DFT results

amorphous 2:3:1 indium-gallium-zinc oxide, Zn atom (bonded to 5 O; 3.20 Å from the defect) at interstitial H (charge -1; as a hydroxyl; nearest metals Zn at 2.3 Å, Ga at 2.5 Å, In at 2.7 Å, In at 3.0 Å and Ga at 3.1 Å) by LAK on r²SCAN geometries (remark: such values missed their lab check; a learned potential made the glass; it may ionize in a larger cell; metals trap two of the electrons, and in HSE06 such forms are almost never as stable as charge +1; includes a lasting rearrangement of the glass) → quadrupole coupling C_Q of ⁶⁷Zn -9.8 MHz
SnF₄ (001), reaction Sn* + 4 F* + 4 CH3OH(g) → Sn vacancy + Sn(OCH3)4(g) + 4 HF(g) at a top Sn atom (originally bonded to 6 F), 1.65 nm² cell by RPBE//r²SCAN+rVV10 (remark: r2SCAN+rVV10 missed its lab check on which materials etch) → overall reaction energy per atom removed 2.93 eV
amorphous 1:4:1 indium-gallium-zinc oxide, O atom (bonded to 1 In and 2 Ga; 2.75 Å from the defect) at an O vacancy holding two H (charge 0; as two H on metals; the missing O was bonded to 3 Ga and 1 Zn; nearest metals Ga at 1.7 Å, Ga at 2.0 Å, Ga at 2.4 Å, Zn at 2.7 Å and Ga at 3.5 Å) by r²SCAN (remark: not checked against measurements; a learned potential made the glass; with the core hole its sign may differ) → initial-state O 1s binding-energy shift (relative to its element's mean in the defect-free film) -0.18 eV, initial-state O 1s binding-energy shift (relative to the same atom without the defect) -0.02 eV
rutile TiO2 (P42/mnm), Os on Ti's site, charge -1, spin 1/2, about C2h symmetry, nucleus: O with 3 Ti at 1.95 to 1.96 Å, 4.09 Å from the atom with the most spin, mean of 4 alike by DD-PBE0 on HSE06 geometries → isotropic ¹⁷O hyperfine coupling a -0.17 MHz, axial ¹⁷O hyperfine coupling b (A∥ = a + 2b) -0.40 MHz, quadrupole coupling eQVzz/h of ¹⁷O 1.46 MHz, net spin on the atom (in its Voronoi cell) 0.002 electrons
amorphous In-Zn oxide (In:Zn = 1:2), In atom (bonded to 5 O; to 6 O without the defect; 3.31 Å from the defect) at an O vacancy (charge +2; the missing O was bonded to 4 Zn; nearest metals Zn at 2.0 Å, Zn at 2.4 Å, Zn at 2.8 Å, Zn at 2.8 Å and Zn at 3.1 Å) by HSE06 on r²SCAN geometries (remark: such values missed their lab check, which had only other elements; a learned potential made the glass; includes a lasting rearrangement of the glass; the sign means little, as η is near 1) → quadrupole coupling C_Q of ¹¹⁵In 251 MHz
monoclinic Al₇BN₈ (Cm, No. 8), platinum substitutional on boron, an ordered alloy by r²SCAN (remark: the spin is unsure) → local moment on the Pt atom (charge +1, in its PAW sphere) 0.86 μB, local moment on the Pt atom (charge -2, in its PAW sphere) 0.58 μB
O vacancy with 2 La in place of 2 Hf beside it near the interface of amorphous HfO2 on monolayer WS2, 1.1 Å into the amorphous HfO2 from interface 1 by HSE06+D3(BJ) (remark: one site in one model; shallow levels aren't counted; a nearby site is lower; a lower state of another sort isn't counted) → stable charge with the Fermi level at the VBM of monolayer WS2 2 e, stable charge with the Fermi level at the CBM of monolayer WS2 0.00 e
H₂O₂-mediated oxidation of the SiGe model compound Ge(GeH₃)(SiH₃)₂–H at the Ge–H bond in water, 3 further explicit waters, etchant at 1 mol/L, one-step oxidation by ωB97M-V/SMD//B3LYP-D4 (remark: this method missed its lab check; probably too high, as this functional overestimates saddles with a long O-O bond) → electronic energy of the transition state relative to the separated reactants (Ge-O forms, H-O forms, Ge-H breaks, O-O breaks and H transfer) 114.1 kJ/mol
an O vacancy with added F near the interface of amorphous Al2O3 on amorphous SiO2, 1.7 Å into the amorphous SiO2 from interface 1 by r²SCAN (remark: one site in one model; includes a wider rearrangement of the stack; the same calculation in HSE06 missed its lab check) → transition level above valence band of amorphous Al2O3 (+1/-1) 3.74 eV
wurtzite AlN (P63mc), Ge on Al's site next to Zr on Al's site, charge +1, spin 1/2, about Cs symmetry, nucleus: N with 1 Ge at 1.85 Å, 2 Al at 1.91 Å and 1 Zr at 2.24 Å, 2.24 Å from the atom with the most spin by HSE06 (remark: this charge is never the stable one) → quadrupole coupling eQVzz/h of ¹⁴N 1.97 MHz, field-gradient asymmetry η 0.45, net spin on the atom (in its Voronoi cell) 0.050 electrons, net p spin on the atom (in its PAW sphere) -0.007 electrons
rock-salt MgO, rhodium substitutional on magnesium, net spin 1 μB at charge +2 and 0 μB at charge +1 by HSE06 (remark: such barriers missed their lab check, and real ones can be far lower) → classical capture barrier from the configuration-coordinate curves (hole capture at charge +1) 0.03 eV, Marcus capture barrier (hole capture at charge +1) 0.03 eV
wurtzite GaN, cadmium substitutional on gallium next to a boron substitutional on gallium, charge -1 by r²SCAN → Bader charge of Ga (mean over 2 atoms 3.6 Å from the defect's centre) 1.61 e, Bader charge of N (mean over 2 atoms 3.6 Å from the defect's centre) -1.60 e, Bader charge of Ga (mean over 3 atoms 4.1 Å from the defect's centre) 1.60 e, Bader charge of Ga (one atom 4.3 Å from the defect's centre) 1.62 e, Bader charge of Ga (one atom 4.7 Å from the defect's centre) 1.60 e
diamond cubic Si (Fd3̄m, No. 227), chromium in an interstitial position next to substitutional zinc, charge -1, spin 5/2, about C3v symmetry, nucleus: Si with 4 Si at 2.36 Å, 4.53 Å from the atom with the most spin, mean of 3 alike by DD-PBE0 on HSE06 geometries (remark: the isotropic part lacks core polarization) → isotropic ²⁹Si hyperfine coupling a -4.53 MHz, axial ²⁹Si hyperfine coupling b (A∥ = a + 2b) -0.14 MHz
the reaction H2O* → OH* + H* on Ru(0001) precovered with 2.9 CH2CHCH2 per nm², 1.02 nm² cell by harmonic transition-state theory on optB88-vdW//rev-vdW-DF2 (remark: the same calculation in rev-vdW-DF2 missed its lab check on clean surfaces' barriers; any barrier to entering the layer is left out) → log10 of the reaction probability per collision from the gas (300 °C, if the layer doesn't block it) -3.2
the reaction HCHO* → HCO* + H* on Mo(110) precovered with 2.3 (Cp) per nm², 1.75 nm² cell by harmonic transition-state theory on RPBE//rev-vdW-DF2 (remark: any barrier to entering the layer is left out) → log10 of the reaction probability per collision from the gas (300 °C, if the layer doesn't block it) 0.0
first saddle point along the Ge–O bond-breaking path for Ge(OGeH₃)₂(OH)-OGeH₃ (GeO₂ cluster model) + HF + H₃O⁺ in water, 3 further explicit waters, etchant at 1 mol/L, its parts already together, associative path; at this point: Ge-F forms and 2 H transfers by B3LYP-D4/C-PCM → Ge-O distance (bond to the leaving group) 1.856 Å, magnitude of the imaginary frequency 81 cm-1, Ge-F distance (forming bond) 2.515 Å, angle between the forming bond and the bond to the leaving group 173 degrees
bare Ge(111), with adatoms and rest atoms (2×2), etch step F2(g) → 2 F (each on 1 Ge) (F2 breaking its F-F bond), 1.66 nm² cell by r²SCAN+rVV10 (remark: its k-points omit Γ, so the gap may be too wide) → highest occupied level of the slab (before the step, relative to vacuum) -4.79 eV, lowest unoccupied level of the slab (before the step, relative to vacuum) -4.20 eV
hydroxylated β-Ga₂O₃(010) at a terminal OH coverage of 5.8 nm⁻² and a bridging OH coverage of 5.8 nm⁻², adsorbed product of the step O-H* + Zr(NMe2)4 → O-Zr(NMe2)3* + HNMe2, coverage 0.73 per nm² by r²SCAN on r²SCAN+rVV10 geometries (remark: the product may have lower forms) → shift of the vacuum level by the adsorbate (relative to the adsorbate-free surface) -0.07 eV
4H-CSi, beryllium substitutional on carbon, 4H polytype, quasi-cubic (k) C site, charge +4, Be relaxed off the site, like an interstitial beside a vacancy by PBEsol (partly with r²SCAN force constants) + T-matrix (remark: not checked against measurements; the defect's scattering is probably a little low; a charged defect's resonance can depend on the cell's size; from a small supercell, whose images affect the defect strongly) → lowest resonant phonon-scattering frequency (sharp or broad, from the scattering phase shifts) 4.4 THz
cubic ordered AlSb₀.₇₅As₀.₂₅ (P4̄3m, No. 215), potassium substitutional on aluminum, an ordered alloy by HSE06 → distance from the K atom to its nearest neighbour, As (charge +1) 3.06 Å, displacement of the K atom from the lattice site (charge +1) 1.18 Å, distance from the K atom to its nearest neighbour, As (charge 0) 2.97 Å, displacement of the K atom from the lattice site (charge 0) 0.98 Å, distance from the K atom to its nearest neighbour, As (charge -1) 2.94 Å, displacement of the K atom from the lattice site (charge -1) 1.02 Å
an O vacancy near the interface of GeO2 on Ge(001), 4.1 Å into the amorphous GeO2 from interface 1, at a site bonded to 2 Ge by HSE06 (remark: one site in one model; shallow levels aren't counted) → stable charge across the gap of Ge 0.00 e
hexagonal Pd₂Si (P6̄2m, No. 189), rhenium substitutional on silicon, the lowest of the inequivalent sites, rich limits set by the pure elements or spontaneous vacancies, ignoring other compounds by optB86b-vdW on r²SCAN geometries (remark: not checked against measurements) → solution energy (Pd-rich, Re from bulk Re) 2.30 eV, solution energy (Si-rich, Re from bulk Re) 4.32 eV
aqueous conversion of [WO(C2H4NO2)(OH)2(H2O)] (distorted octahedral, doublet, ligand bound by 1 amine N and 1 carboxyl O) to [WO(C2H5NO2)(OH)3] (trigonal bipyramidal, doublet, ligand bound by 1 carboxyl O, protonated at amine N), balanced by liquid water; ligand, in any protonation state: glycinate by r²SCAN-D4/SMD//B3LYP-D4 with no outer waters (remark: not checked against measurements) → standard Gibbs energy change at 25 °C -0.5 kJ/mol
amorphous InZnO_x (In/Zn = 1/3), O atom (bonded to 4 Zn; 3.04 Å from the defect) at interstitial H (charge -1; as H on metal; nearest metals Zn at 1.6 Å, Zn at 1.9 Å, In at 2.2 Å, Zn at 3.0 Å and Zn at 3.1 Å) by LAK on r²SCAN geometries (remark: such values missed their lab check; a learned potential made the glass; usually not the lowest form at this charge) → quadrupole coupling C_Q of ¹⁷O 2.14 MHz